Computed values

Si$_{0.5}$Ge$_{0.5}$(100)(2×1) with one H per dimer atom, etch step (*Ge)2(*GeH)SiH + HF(g) → (*Ge)2SiHF + *GeH2 (HF breaking the Si-Ge dimer bond), initial Si site coordination: 1 H at 1.49 Å + 3 Ge at 2.38/2.39/2.44 Å, A$_{cell}$ = 1.22 nm² / transition-state theory on rev-vdW-DF2//r2SCAN+rVV10 (remark: r2SCAN+rVV10 missed its lab check on barriers; one random arrangement of the alloy) / log10 of the gas-surface reaction rate per open site in s⁻¹ at 1 Torr and 25 °C, gas phase as the initial state -15.4 / log10 of the gas-surface reaction rate per open site in s⁻¹ at 1 Torr and 250 °C, gas phase as the initial state -7.3 / log10 of the gas-surface reaction rate per open site in s⁻¹ at 1 Torr and 600 °C, gas phase as the initial state -2.9 / log10 k$_{ads}$→TS (s⁻¹) at 25 °C, adsorbed state as reactant -9.1 / log10 k$_{ads}$→TS (s⁻¹) at 250 °C, adsorbed state as reactant 0.0
amorphous SiO$_2$ slab carrying 4.1 F atoms per nm² of surface, etch step (*O)SiF3 + HF(g) → *OH + SiF4(g) (HF breaking the last Si-O back bond; once the site has reacted with 1 HF), at the silicon atom originally bound to fluorine at 1.56, 1.57 and 1.57 Å and to oxygen at 1.61 Å, with the 1.61 Å bond being cleaved, 1.45 nm² slab model / transition-state theory on r2SCAN+rVV10 (remark: this method missed its lab check on barriers; one patch of a glass that a learned potential made; one site of one small amorphous model; the surface is metastable, as it has a lower form) / log10 of the elementary-step rate per free surface site in s⁻¹ from the gas at p = 1 Torr and T = 25 °C -9.2 / log10 of the elementary-step rate per free surface site in s⁻¹ from the gas at p = 1 Torr and T = 250 °C -4.2 / log10 of the elementary-step rate per free surface site in s⁻¹ from the gas at p = 1 Torr and T = 600 °C -1.5 / log10 of the elementary-step rate constant in s⁻¹ from the adsorbed state at T = 25 °C -3.8 / log10 of the elementary-step rate constant in s⁻¹ from the adsorbed state at T = 250 °C 2.6
H-covered Si(001)-2×1 with unrebonded SB steps, reaction GeH2(g) + H* → GeH3* (insertion in a surface bond) at a surface Si atom at a step's edge, 4.73 nm² cell / transition-state theory on rev-vdW-DF2//r2SCAN+rVV10 (remark: not checked against measurements) / common logarithm of the barrier-crossing frequency per free site, in s⁻¹, from the gas at 1 Torr and 800 °C 4.4 / common logarithm of the barrier-crossing frequency per free site, in s⁻¹, from the gas at 1 Torr and 1000 °C 4.1 / log10 k$_{ads}$→TS (k in s⁻¹) at 400 °C 10.2 / log10 k$_{ads}$→TS (k in s⁻¹) at 600 °C 10.7 / log10 k$_{ads}$→TS (k in s⁻¹) at 800 °C 11.0 / log10 k$_{ads}$→TS (k in s⁻¹) at 1000 °C 11.2